Simulation summary

gaseous Al(vinyl)2, name: divinylaluminium / binary-encounter-Bethe (BEB) theory on G0W0 levels//ωB97X-D3(BJ) (remark: not checked against measurements) / electron-impact ionisation rate coefficient for Maxwellian electrons at kT = 2 eV: 8.1e-16 m³/s / electron-impact ionisation rate coefficient for Maxwellian electrons at kT = 3 eV: 5e-15 m³/s / electron-impact ionisation rate coefficient for Maxwellian electrons at kT = 5 eV: 2.6e-14 m³/s / electron-impact ionisation rate coefficient for Maxwellian electrons at kT = 10 eV: 1.2e-13 m³/s
gaseous Cu(NH2)2, name: diamidocopper / binary-encounter-Bethe (BEB) theory on Hartree-Fock orbitals with an ωB97M-V threshold (remark: not checked against measurements; its ionization threshold is unsure) / electron-impact ionisation rate coefficient for Maxwellian electrons at kT = 2 eV: 3e-16 m³/s / electron-impact ionisation rate coefficient for Maxwellian electrons at kT = 3 eV: 2e-15 m³/s / electron-impact ionisation rate coefficient for Maxwellian electrons at kT = 5 eV: 1.1e-14 m³/s
gaseous Cu(N2), name: (dinitrogen)copper / binary-encounter-Bethe (BEB) theory on G0W0 levels//ωB97X-D3(BJ) (remark: not checked against measurements) / electron-impact ionisation rate coefficient for Maxwellian electrons at kT = 2 eV: 6.9e-16 m³/s / electron-impact ionisation rate coefficient for Maxwellian electrons at kT = 3 eV: 3.5e-15 m³/s / electron-impact ionisation rate coefficient for Maxwellian electrons at kT = 5 eV: 1.5e-14 m³/s / electron-impact ionisation rate coefficient for Maxwellian electrons at kT = 10 eV: 6.1e-14 m³/s
gaseous Rh(NMe2), name: (dimethylamido)rhodium / binary-encounter-Bethe (BEB) theory on G0W0 levels//ωB97X-D3(BJ) (remark: not checked against measurements) / electron-impact ionisation rate coefficient for Maxwellian electrons at kT = 2 eV: 1.9e-15 m³/s / electron-impact ionisation rate coefficient for Maxwellian electrons at kT = 3 eV: 9.2e-15 m³/s / electron-impact ionisation rate coefficient for Maxwellian electrons at kT = 5 eV: 4e-14 m³/s / electron-impact ionisation rate coefficient for Maxwellian electrons at kT = 10 eV: 1.6e-13 m³/s
gaseous WClBr4, name: tetrabromochlorotungsten / binary-encounter-Bethe (BEB) theory on G0W0 levels//ωB97X-D3(BJ) (remark: not checked against measurements) / electron-impact ionisation rate coefficient for Maxwellian electrons at kT = 2 eV: 9.2e-16 m³/s / electron-impact ionisation rate coefficient for Maxwellian electrons at kT = 3 eV: 7.3e-15 m³/s / electron-impact ionisation rate coefficient for Maxwellian electrons at kT = 5 eV: 4.4e-14 m³/s / electron-impact ionisation rate coefficient for Maxwellian electrons at kT = 10 eV: 2.1e-13 m³/s
gaseous MoCp, name: (cyclopentadienyl)molybdenum / binary-encounter-Bethe (BEB) theory on G0W0 levels//ωB97X-D3(BJ) (remark: not checked against measurements) / electron-impact ionisation rate coefficient for Maxwellian electrons at kT = 2 eV: 2.4e-15 m³/s / electron-impact ionisation rate coefficient for Maxwellian electrons at kT = 3 eV: 1.1e-14 m³/s / electron-impact ionisation rate coefficient for Maxwellian electrons at kT = 5 eV: 4.8e-14 m³/s / electron-impact ionisation rate coefficient for Maxwellian electrons at kT = 10 eV: 1.8e-13 m³/s
gaseous CF3COOH, name: trifluoroacetic acid / binary-encounter-Bethe (BEB) theory on G0W0 levels//ωB97X-D3(BJ) (remark: not checked against measurements) / electron-impact ionisation rate coefficient for Maxwellian electrons at kT = 2 eV: 3.6e-17 m³/s / electron-impact ionisation rate coefficient for Maxwellian electrons at kT = 3 eV: 5e-16 m³/s / electron-impact ionisation rate coefficient for Maxwellian electrons at kT = 5 eV: 5.2e-15 m³/s / electron-impact ionisation rate coefficient for Maxwellian electrons at kT = 10 eV: 4e-14 m³/s
gaseous Rh(acac)(C2H4), name: (acetylacetonato)(ethylene)rhodium / binary-encounter-Bethe (BEB) theory on G0W0 levels//ωB97X-D3(BJ) (remark: not checked against measurements) / electron-impact ionisation rate coefficient for Maxwellian electrons at kT = 2 eV: 1.7e-15 m³/s / electron-impact ionisation rate coefficient for Maxwellian electrons at kT = 3 eV: 9.7e-15 m³/s / electron-impact ionisation rate coefficient for Maxwellian electrons at kT = 5 eV: 5e-14 m³/s / electron-impact ionisation rate coefficient for Maxwellian electrons at kT = 10 eV: 2.3e-13 m³/s
gaseous MoMeCl4, name: tetrachloro(methyl)molybdenum / binary-encounter-Bethe (BEB) theory on G0W0 levels//ωB97X-D3(BJ) (remark: not checked against measurements) / electron-impact ionisation rate coefficient for Maxwellian electrons at kT = 2 eV: 4.7e-16 m³/s / electron-impact ionisation rate coefficient for Maxwellian electrons at kT = 3 eV: 4.3e-15 m³/s / electron-impact ionisation rate coefficient for Maxwellian electrons at kT = 5 eV: 3e-14 m³/s / electron-impact ionisation rate coefficient for Maxwellian electrons at kT = 10 eV: 1.6e-13 m³/s
gaseous TaMeCl2, name: dichloro(methyl)tantalum / binary-encounter-Bethe (BEB) theory on G0W0 levels//ωB97X-D3(BJ) (remark: not checked against measurements; a ground state's spin is unsure) / electron-impact ionisation rate coefficient for Maxwellian electrons at kT = 2 eV: 7.2e-16 m³/s / electron-impact ionisation rate coefficient for Maxwellian electrons at kT = 3 eV: 4.7e-15 m³/s / electron-impact ionisation rate coefficient for Maxwellian electrons at kT = 5 eV: 2.6e-14 m³/s / electron-impact ionisation rate coefficient for Maxwellian electrons at kT = 10 eV: 1.2e-13 m³/s
gaseous CF2=CFCH=CH2, name: 1,1,2-trifluoro-1,3-butadiene / binary-encounter-Bethe (BEB) theory on G0W0 levels//ωB97X-D3(BJ) (remark: not checked against measurements) / electron-impact ionisation rate coefficient for Maxwellian electrons at kT = 2 eV: 1.9e-16 m³/s / electron-impact ionisation rate coefficient for Maxwellian electrons at kT = 3 eV: 1.5e-15 m³/s / electron-impact ionisation rate coefficient for Maxwellian electrons at kT = 5 eV: 1e-14 m³/s / electron-impact ionisation rate coefficient for Maxwellian electrons at kT = 10 eV: 6.2e-14 m³/s
gaseous AlF(OH), name: fluoro(hydroxo)aluminium / binary-encounter-Bethe (BEB) theory on G0W0 levels//ωB97X-D3(BJ) (remark: not checked against measurements) / electron-impact ionisation rate coefficient for Maxwellian electrons at kT = 2 eV: 1.6e-16 m³/s / electron-impact ionisation rate coefficient for Maxwellian electrons at kT = 3 eV: 1.2e-15 m³/s / electron-impact ionisation rate coefficient for Maxwellian electrons at kT = 5 eV: 7.4e-15 m³/s / electron-impact ionisation rate coefficient for Maxwellian electrons at kT = 10 eV: 3.8e-14 m³/s
gaseous Cu(OH)(iPr-amd), name: (N,N'-diisopropylacetamidinato)(hydroxo)copper / binary-encounter-Bethe (BEB) theory on G0W0 levels//ωB97X-D3(BJ) (remark: not checked against measurements) / electron-impact ionisation rate coefficient for Maxwellian electrons at kT = 2 eV: 7.6e-16 m³/s / electron-impact ionisation rate coefficient for Maxwellian electrons at kT = 3 eV: 5.7e-15 m³/s / electron-impact ionisation rate coefficient for Maxwellian electrons at kT = 5 eV: 3.6e-14 m³/s / electron-impact ionisation rate coefficient for Maxwellian electrons at kT = 10 eV: 1.9e-13 m³/s
gaseous FeI(CO), name: carbonyliodoiron / binary-encounter-Bethe (BEB) theory on Hartree-Fock orbitals with an ωB97M-V threshold (remark: not checked against measurements) / electron-impact ionisation rate coefficient for Maxwellian electrons at kT = 2 eV: 5.5e-16 m³/s
gaseous MoH(CO), name: carbonylhydridomolybdenum / binary-encounter-Bethe (BEB) theory on G0W0 levels//ωB97X-D3(BJ) (remark: not checked against measurements) / electron-impact ionisation rate coefficient for Maxwellian electrons at kT = 2 eV: 7.7e-16 m³/s / electron-impact ionisation rate coefficient for Maxwellian electrons at kT = 3 eV: 4.5e-15 m³/s / electron-impact ionisation rate coefficient for Maxwellian electrons at kT = 5 eV: 2.2e-14 m³/s / electron-impact ionisation rate coefficient for Maxwellian electrons at kT = 10 eV: 8.7e-14 m³/s
gaseous PtCl(CO)2, name: dicarbonylchloroplatinum / binary-encounter-Bethe (BEB) theory on G0W0 levels//ωB97X-D3(BJ) (remark: not checked against measurements) / electron-impact ionisation rate coefficient for Maxwellian electrons at kT = 2 eV: 4.5e-16 m³/s / electron-impact ionisation rate coefficient for Maxwellian electrons at kT = 3 eV: 3.4e-15 m³/s / electron-impact ionisation rate coefficient for Maxwellian electrons at kT = 5 eV: 2.1e-14 m³/s / electron-impact ionisation rate coefficient for Maxwellian electrons at kT = 10 eV: 1.1e-13 m³/s
gaseous WClBr, name: bromochlorotungsten / binary-encounter-Bethe (BEB) theory on G0W0 levels//ωB97X-D3(BJ) (remark: not checked against measurements; a ground state's spin is unsure) / electron-impact ionisation rate coefficient for Maxwellian electrons at kT = 2 eV: 6.6e-16 m³/s / electron-impact ionisation rate coefficient for Maxwellian electrons at kT = 3 eV: 4.7e-15 m³/s / electron-impact ionisation rate coefficient for Maxwellian electrons at kT = 5 eV: 2.6e-14 m³/s / electron-impact ionisation rate coefficient for Maxwellian electrons at kT = 10 eV: 1.2e-13 m³/s
gaseous SeCl(OtBu), name: (tert-butoxo)chloroselenium / binary-encounter-Bethe (BEB) theory on G0W0 levels//ωB97X-D3(BJ) (remark: not checked against measurements) / electron-impact ionisation rate coefficient for Maxwellian electrons at kT = 2 eV: 5.4e-16 m³/s / electron-impact ionisation rate coefficient for Maxwellian electrons at kT = 3 eV: 4.3e-15 m³/s / electron-impact ionisation rate coefficient for Maxwellian electrons at kT = 5 eV: 2.8e-14 m³/s / electron-impact ionisation rate coefficient for Maxwellian electrons at kT = 10 eV: 1.4e-13 m³/s
gaseous GeH2Et, name: ethyldihydridogermanium / binary-encounter-Bethe (BEB) theory on G0W0 levels//ωB97X-D3(BJ) (remark: not checked against measurements) / electron-impact ionisation rate coefficient for Maxwellian electrons at kT = 2 eV: 4.5e-16 m³/s / electron-impact ionisation rate coefficient for Maxwellian electrons at kT = 3 eV: 3.1e-15 m³/s / electron-impact ionisation rate coefficient for Maxwellian electrons at kT = 5 eV: 1.8e-14 m³/s / electron-impact ionisation rate coefficient for Maxwellian electrons at kT = 10 eV: 8.4e-14 m³/s
gaseous XeF4, name: xenon tetrafluoride / binary-encounter-Bethe (BEB) theory on Hartree-Fock orbitals with an ωB97M-V threshold (remark: not checked against measurements) / electron-impact ionisation rate coefficient for Maxwellian electrons at kT = 2 eV: 1.9e-17 m³/s / electron-impact ionisation rate coefficient for Maxwellian electrons at kT = 3 eV: 2.9e-16 m³/s